DFT results

rev-vdW-DF2 gives Rh(111) with adsorbed CH<sub>3</sub>C(CH)O a q<sub>Bader</sub>(ads) of -0.39 e, an adsorption-induced work function shift Δφ for a surface area of 1.01 nm² per adsorbate of -0.76 eV and a largest harmonic frequency of the adsorbed species of 3058 cm^-1.
r2SCAN+rVV10 predicts that octafluorocyclobutane adsorbed on bare α-quartz SiO2(0001), closed by siloxane bridges (coverage 0.70 per nm², intact) has a total Bader charge summed over the adsorbate atoms, net of nuclear charge of -0.02 e and an adsorbate-induced shift of the vacuum level of -0.01 eV.
rev-vdW-DF2 gives Ru(10-11) with adsorbed CH<sub>2</sub>CH a q<sub>Bader</sub>(ads) of -0.44 e, an adsorption-induced work function shift Δφ for a surface area of 0.93 nm² per adsorbate of -0.36 eV and a largest harmonic frequency of the adsorbed species of 3064 cm^-1.
rev-vdW-DF2 gives SiH2Br adsorbed on Si-terminated tetragonal MoSi2(112) (remark: some starts fell apart, so it may be short-lived) a q<sub>Bader</sub>(ads) of -0.09 e, an adsorption-induced work function shift Δφ for a surface area of 1.24 nm² per adsorbate of 0.16 eV and a largest harmonic frequency of the adsorbed species of 2146 cm^-1.
r2SCAN+rVV10 gives (allyl)(cyclopentadienyl)palladium adsorbed on hydroxylated α-Al2O3(0001), with 15.3 bridging OH per nm² (coverage 0.73 per nm², intact) a total Bader charge summed over the adsorbate atoms, net of nuclear charge of 0.01 e and an adsorbate-induced shift of the vacuum level of 0.05 eV.
rev-vdW-DF2 predicts that Mo(321) with adsorbed SiH<sub>2</sub>OH has a q<sub>Bader</sub>(ads) of -0.59 e, an adsorption-induced work function shift Δφ for a surface area of 1.11 nm² per adsorbate of 0.19 eV and a largest harmonic frequency of the adsorbed species of 3652 cm^-1.
r2SCAN+rVV10 gives 1,2,4-triazole adsorbed on TiN(111), with a full layer of O in the places of the next N, and H on one O in three (coverage 1.08 per nm², intact) (remark: an idealized termination) a total Bader charge summed over the adsorbate atoms, net of nuclear charge of 0.04 e and an adsorption-induced work function change of 0.46 eV.
r2SCAN+rVV10 predicts that CH<sub>2</sub>/RuAl(110), clean surface (coverage 1.00 per nm², intact) has a total Bader charge summed over the adsorbate atoms, net of nuclear charge of -0.67 e, an adsorption-induced work function change of -0.14 eV and a magnitude of the net Hirshfeld spin moment on the adsorbate of 0.00 μ_B.
rev-vdW-DF2 predicts that Ir(211) with adsorbed CH<sub>2</sub>CHC has a q<sub>Bader</sub>(ads) of -0.40 e, an adsorption-induced work function shift Δφ for a surface area of 1.09 nm² per adsorbate of -0.39 eV and a largest harmonic frequency of the adsorbed species of 3025 cm^-1.
r2SCAN+rVV10 predicts that SiH2(NHtBu)2 adsorbed on bare W(110) (coverage 0.67 per nm², intact) has a total Bader charge summed over the adsorbate atoms, net of nuclear charge of -0.55 e and an adsorption-induced work function change of -1.36 eV.
rev-vdW-DF2 gives CH2N adsorbed on Si-terminated ZrSi2(021) (axes c < a < b) a q<sub>Bader</sub>(ads) of -1.28 e, an adsorption-induced work function shift Δφ for a surface area of 0.92 nm² per adsorbate of -0.39 eV and a largest harmonic frequency of the adsorbed species of 3067 cm^-1.
r2SCAN+rVV10 predicts that H<sub>2</sub>S on a Si(100)-(2×1) slab whose dimers each hold one NH<sub>2</sub> and one H, with all NH<sub>2</sub> on the same side of the row (coverage 0.85 per nm², intact) has a total Bader charge summed over the adsorbate atoms, net of nuclear charge of -0.03 e and an adsorbate-induced shift of the vacuum level of 0.38 eV.
rev-vdW-DF2 gives adsorbed CH<sub>3</sub>N on Si-terminated Mo<sub>5</sub>Si<sub>3</sub>(110) a q<sub>Bader</sub>(ads) of -1.15 e, an adsorption-induced work function shift Δφ for a surface area of 1.01 nm² per adsorbate of -0.32 eV and a largest harmonic frequency of the adsorbed species of 2985 cm^-1.
rev-vdW-DF2 gives cyclo[CH2CH2CHCHCH] adsorbed on Si-terminated CoSi2(111) a q<sub>Bader</sub>(ads) of -0.88 e, an adsorption-induced work function shift Δφ for a surface area of 1.12 nm² per adsorbate of -0.79 eV and a largest harmonic frequency of the adsorbed species of 3005 cm^-1.
rev-vdW-DF2 predicts that Ta(HF)NF3 adsorbed on N-terminated ε-TaN(10-11) (remark: some starts fell apart, so it may be short-lived) has a q<sub>Bader</sub>(ads) of -0.84 e, an adsorption-induced work function shift Δφ for a surface area of 1.12 nm² per adsorbate of 0.15 eV and a largest harmonic frequency of the adsorbed species of 3653 cm^-1.
rev-vdW-DF2 gives Co(CO)3(NO) adsorbed on Co/Si-terminated CoSi(100) precovered with 6.8 Cl per nm² (1.17 nm² cell) (remark: the surface itself rearranges; a bond is so stretched that an adsorbate may be little more than its pieces; the layer rearranges into a higher form than its reference, and a lower one may exist) a q<sub>Bader</sub>(ads) of -1.78 e, a work function change upon adsorption, ΔΦ of -0.38 eV and a largest harmonic frequency of the adsorbed species of 2050 cm^-1.
rev-vdW-DF2 gives NH/IrSi(011), Si-terminated, axes b < a < c a q<sub>Bader</sub>(ads) of -1.05 e, an adsorption-induced work function shift Δφ for a surface area of 1.57 nm² per adsorbate of 0.08 eV and a largest harmonic frequency of the adsorbed species of 3339 cm^-1.
r2SCAN+rVV10 predicts that SiCl4 adsorbed on hydroxylated monoclinic HfO2(-111), with 2.3 terminal OH and 2.3 bridging OH per nm² (coverage 0.76 per nm², intact) (remark: at best metastable, as a reacted form is lower in r2SCAN+rVV10) has a total Bader charge summed over the adsorbate atoms, net of nuclear charge of 0.05 e and an adsorbate-induced shift of the vacuum level of 0.51 eV.
r2SCAN+rVV10 predicts that AlMe2Cl adsorbed on a free monolayer of MoS2, with one top S in 16 missing (coverage 0.72 per nm², intact) has a total Bader charge summed over the adsorbate atoms, net of nuclear charge of 0.02 e and an adsorbate-induced shift of the vacuum level of 0.25 eV.
rev-vdW-DF2 gives Ni(111) with adsorbed Ni(CO) a q<sub>Bader</sub>(ads) of -0.25 e, an adsorption-induced work function shift Δφ for a surface area of 0.85 nm² per adsorbate of -0.13 eV and a largest harmonic frequency of the adsorbed species of 1474 cm^-1.
rev-vdW-DF2 predicts that SiF<sub>2</sub>N(CH<sub>3</sub>)<sub>2</sub> on Si-terminated C54-TiSi<sub>2</sub>(111) has a q<sub>Bader</sub>(ads) of -0.56 e, an adsorption-induced work function shift Δφ for a surface area of 1.36 nm² per adsorbate of -0.26 eV and a largest harmonic frequency of the adsorbed species of 3034 cm^-1.
rev-vdW-DF2 gives adsorbed CH on Si-terminated NbSi<sub>2</sub>(10-12) a q<sub>Bader</sub>(ads) of -1.71 e, an adsorption-induced work function shift Δφ for a surface area of 1.53 nm² per adsorbate of -0.10 eV and a largest harmonic frequency of the adsorbed species of 3042 cm^-1.
r2SCAN+rVV10 gives WF<sub>6</sub> adsorption on clean Ia-3 Y<sub>2</sub>O<sub>3</sub>(111) (coverage 0.52 per nm², intact) a total Bader charge summed over the adsorbate atoms, net of nuclear charge of -0.56 e and an adsorbate-induced shift of the vacuum level of 0.74 eV.
r2SCAN+rVV10 gives AlMe2Cl adsorbed on amorphous InGaZnO4 with 6.9 OH per nm² (coverage 0.86 per nm², intact) (remark: one small patch, and a learned potential made the glass; the surface is metastable, as it has a lower form; a bond of the surface opens) a total Bader charge summed over the adsorbate atoms, net of nuclear charge of 0.12 e and an adsorbate-induced shift of the vacuum level of 0.46 eV.